DFT results

When a sheet of TeAsCl is calculated with PBEsol (remark: doubtful), the ionisation energy is 5.40 eV.